Simulation summary

crystal & system & method & remark & result \\
\hline
bare Co(0001) & reaction Ru(acac)3 → C15H20O6Ru* + H* (by C-H scission; Ru(acac)3 = tris(acetylacetonato)ruthenium), 1.47 nm² cell & RPBE//r2SCAN+rVV10 & not checked against measurements & reaction energy (from the separated reactants to the adsorbed products) 2.65 eV \\
Ru(0001), with a quarter layer of O in hcp hollows (2×2) & reaction HfCl4 → HfCl3* + Cl* at a full inhibitor layer of butanethiol (bound by BuSH → C4H9S* + ½ H2; 5.7 per nm²), 1.76 nm² cell, gas at 10 Pa & transition-state theory on r2SCAN+rVV10 & not checked against measurements; the inhibitors move aside, over an unknown barrier; the product can fall back, so it assumes a further step that takes 1 s; the top may be a constrained point on the way into the layer; with estimated vibrations & log10 of the net rate per site in s⁻¹, ignoring competing reactions (150 °C) -26.2; log10 of the net rate per site in s⁻¹, ignoring competing reactions (250 °C) -23.7; log10 of the net rate per site in s⁻¹, ignoring competing reactions (350 °C) -22.0 \\